DFT results

When polar orthorhombic (Pca21) HfO2 with Y on 6.25% of the cation sites and Nb on 6.25% of the cation sites ((001) film at -2% biaxial strain, one quasi-random Hf28Y2Nb2O64 cell, uniform polarization reversal with the polar and spacer layers swapping roles) is calculated with LDA (remark: not checked against measurements), the switching barrier is 65.3 meV per formula unit, the energy of the reversed state relative to the start, with the dopants left in place is -1.3 meV per formula unit and the spontaneous polarization (half the charge switched along c) is 61.9 μC/cm².

When a surface Hf atom (bonded to 4 F and 4 O; 2.2 Å below the adsorbate-free surface's top heavy atom) beside intact adsorbed XeF2 on fluorinated (-111) facet of m-HfO2 (θ_F = 18.3 nm⁻²) (adsorbed at an areal density of 0.76/nm²) is calculated with PBEsol ΔSCF on r2SCAN+rVV10 geometries (remark: its lab check passed, but had no case like this; the surface is metastable, as it has a lower form; its calibration, in a metal, may not carry over; a bond of the surface opens; less sure for a transition metal in a compound), the core-level Hf 4f7/2 binding energy (from the vacuum level of the adsorbate-free surface, calibrated to one measured line) is 24.23 eV.

When the band of the O-H stretch of hydrogen-bonded OH bonded to Ga and In (one mode per cell) at the reacting site after the step O-SiH3* + H2O → O-SiH2(OH)* + H2 (earlier: SiH3(NiPr2) binds at O-H and loses NiPr2 as HNiPr2) on amorphous InGaZnO4 with 6.9 OH/nm² (cell area 1.2 nm²) is calculated with r2SCAN+rVV10 (remark: such values missed their lab check in r2SCAN+rVV10; one small patch, and a learned potential made the glass; the product may have lower forms), the harmonic wavenumber is 3216 cm-1 and the harmonic wavenumber with D in place of H is 2349 cm-1.

When a substitutional Ti impurity at the Ga site (TiGa) in GaSb (most stable configuration of each charge state) is calculated with DD-r2SCAN (remark: not checked against measurements), the isotropic principal value of the elastic dipole (positive if it expands the crystal) (charge -1, Fermi level at the valence band top) is 3.1 eV.

When an In atom (neighbours O at 2.07, 2.09, 2.15, 2.25, 2.30, 2.35 and 2.50 Å; nearest metal Ga at 3.00 Å) in amorphous In-Ga-Zn-O (In:Ga:Zn = 1:4:1) (defect-free, melt-quenched sample 5) is calculated with r2SCAN (remark: not checked against measurements; a learned potential made the glass), the initial-state In 1s binding-energy shift (relative to its element's mean in the defect-free film) is -0.50 eV.

We ran r2SCAN on HSE06 geometries on the Fe-F pair (Fe_Ga–F_i) in GaN (charge -1, spin 5/2, about Cs symmetry, nucleus: N with 3 Ga at 1.90 to 1.99 Å and 1 Fe at 2.04 Å, 2.04 Å from the atom with the most spin, mean of 2 alike) (remark: in a test radical the isotropic part was over 25% off the all-electron value) and found that its isotropic ¹⁴N hyperfine coupling a is 7.12 MHz and its axial ¹⁴N hyperfine coupling b (A∥ = a + 2b) is 1.44 MHz.

We ran PBEsol on HSE06 geometries on a substitutional Si impurity at the P site (SiP) in GaP (charge 0, spin 1/2, about Cs symmetry, nucleus: P with 4 Ga at 2.36 to 2.37 Å, 3.88 Å from the atom with the most spin, mean of 2 alike) (remark: probably depends on the cell's size; sensitive to the k-mesh; the isotropic part lacks core polarization; in a test radical the isotropic part was over 25% off the all-electron value) and found that its isotropic ³¹P hyperfine coupling a is 14.3 MHz and its axial ³¹P hyperfine coupling b (A∥ = a + 2b) is 15.3 MHz.

When InGaZnO4 (R3m) with V on 11.1% of the Ga sites (1.4×10²¹ cm⁻³) (crystal with Ga and Zn in separate layers, periodic array of neutral dopants, at the undoped r2SCAN lattice, site symmetry m, no spin-orbit coupling) is calculated with TASK on r2SCAN geometries (remark: not checked against measurements; another form is close in energy, and other methods may prefer it), the mean energy of the lowest minority-spin V d level in the conduction band (above the valence band edge) is 5.14 eV, the bottom of the lowest minority-spin V d level in the conduction band (above the valence band edge) is 4.87 eV, the top of the lowest minority-spin V d level in the conduction band (above the valence band edge) is 5.25 eV, the filling of the lowest minority-spin V d level in the conduction band is 0.0 % and the share on V of the lowest minority-spin V d level in the conduction band is 71 %.